When the nearest metal to an H on metal at an O vacancy holding one H (charge +1) in amorphous InGaO_x (In/Ga = 3/1) is calculated with HSE06 ΔSCF on r2SCAN geometries (remark: not checked against measurements; a learned potential made the glass), the site-to-site variation (1σ) in the Ga 2p core-level shift across the 7 sites where the atom in question is Ga is 0.20 eV.
When the metal atom (of those within 4 Å) whose 1s level changes most at an O vacancy (charge +2) in a-InGaZnO₄ is calculated with LAK ΔSCF on r2SCAN geometries (remark: not checked against measurements; a learned potential made the glass; some sites include a lasting rearrangement of the glass), the site-to-site variation (1σ) in the Ga 2p core-level shift across the 11 sites where the atom in question is Ga is 0.40 eV, the site-to-site variation (1σ) in the In 3d core-level shift across the 21 sites where the atom in question is In is 0.25 eV and the site-to-site variation (1σ) in the Zn 2p core-level shift across the 32 sites where the atom in question is Zn is 0.47 eV.
When the nearest metal to an H on metal at an O vacancy holding one H (charge +1) in amorphous InGaO_x (In/Ga = 1/1) is calculated with r2SCAN ΔSCF (remark: not checked against measurements; a learned potential made the glass; some sites include a lasting rearrangement of the glass), the site-to-site variation (1σ) in the Ga 2p core-level shift across the 8 sites where the atom in question is Ga is 0.18 eV and the site-to-site variation (1σ) in the In 3d core-level shift across the 4 sites where the atom in question is In is 0.19 eV.
We ran LAK ΔSCF on r2SCAN geometries on a metal with a share of the trapped electrons at interstitial H (charge -1; with two electrons trapped on metals) in amorphous Ga2O3 (remark: not checked against measurements; a learned potential made the glass; most sites include a lasting rearrangement of the glass; most sites are probably less stable than at charge +1) and found that its site-to-site variation (1σ) in the Ga 2p core-level shift across the 29 sites where the atom in question is Ga is 0.28 eV.
We ran LAK ΔSCF on r2SCAN geometries on the nearest metal to an H on metal at interstitial H (charge -1) in amorphous 1:3:6 indium-gallium-zinc oxide (remark: not checked against measurements; a learned potential made the glass; some sites include a lasting rearrangement of the glass; most sites probably have a lower form) and found that its site-to-site variation (1σ) in the Ga 2p core-level shift across the 7 sites where the atom in question is Ga is 0.24 eV and its site-to-site variation (1σ) in the Zn 2p core-level shift across the 9 sites where the atom in question is Zn is 0.30 eV.
When the nearest metal to an H on metal at an O vacancy holding one H (charge +1) in amorphous In-Ga-Zn oxide (In:Ga:Zn = 5:1:6) is calculated with HSE06 ΔSCF on r2SCAN geometries (remark: not checked against measurements; a learned potential made the glass), the site-to-site variation (1σ) in the Ga 2p core-level shift across the 4 sites where the atom in question is Ga is 0.20 eV and the site-to-site variation (1σ) in the In 3d core-level shift across the 4 sites where the atom in question is In is 0.11 eV.
When the metal atom (of those within 4 Å) whose 1s level changes most at an O vacancy (charge +2) in amorphous InGaO_x (In/Ga = 1/2) is calculated with HSE06 ΔSCF on r2SCAN geometries (remark: not checked against measurements; a learned potential made the glass; some sites include a lasting rearrangement of the glass), the site-to-site variation (1σ) in the Ga 2p core-level shift across the 6 sites where the atom in question is Ga is 0.53 eV.
We ran HSE06 ΔSCF on r2SCAN geometries on the nearest metal to an H on metal at interstitial H (charge -1) in amorphous In-Ga-Zn oxide (In:Ga:Zn = 1:1:4) (remark: not checked against measurements; a learned potential made the glass; some sites include a lasting rearrangement of the glass; most sites probably have a lower form) and found that its site-to-site variation (1σ) in the Ga 2p core-level shift across the 4 sites where the atom in question is Ga is 0.36 eV and its site-to-site variation (1σ) in the Zn 2p core-level shift across the 10 sites where the atom in question is Zn is 0.16 eV.
When a metal with a share of the trapped electrons at interstitial H (charge -1; with two electrons trapped on metals) in amorphous In-Ga oxide (In:Ga = 1:5) is calculated with HSE06 ΔSCF on r2SCAN geometries (remark: not checked against measurements; a learned potential made the glass; some sites include a lasting rearrangement of the glass; most sites are probably less stable than at charge +1), the site-to-site variation (1σ) in the Ga 2p core-level shift across the 5 sites where the atom in question is Ga is 0.15 eV and the site-to-site variation (1σ) in the In 3d core-level shift across the 8 sites where the atom in question is In is 0.17 eV.
When the nearest metal to an H on metal at an O vacancy holding one H (charge +1) in amorphous 2:1:2 indium-gallium-zinc oxide is calculated with HSE06 ΔSCF on r2SCAN geometries (remark: not checked against measurements; a learned potential made the glass), the site-to-site variation (1σ) in the Ga 2p core-level shift across the 6 sites where the atom in question is Ga is 0.13 eV.
When the metal atom (of those within 4 Å) whose 1s level changes most at an O vacancy (charge +2) in amorphous GaZnO_x (Ga/Zn = 5/1) is calculated with r2SCAN ΔSCF (remark: not checked against measurements; a learned potential made the glass; some sites include a lasting rearrangement of the glass), the site-to-site variation (1σ) in the Ga 2p core-level shift across the 7 sites where the atom in question is Ga is 0.47 eV.
When the metal atom (of those within 4 Å) whose 1s level changes most at interstitial H (charge +1) in amorphous 3:1:2 indium-gallium-zinc oxide is calculated with r2SCAN ΔSCF (remark: not checked against measurements; a learned potential made the glass; some sites aren't minima in HSE06; some sites include a lasting rearrangement of the glass), the site-to-site variation (1σ) in the Ga 2p core-level shift across the 6 sites where the atom in question is Ga is 0.37 eV and the site-to-site variation (1σ) in the In 3d core-level shift across the 10 sites where the atom in question is In is 0.22 eV.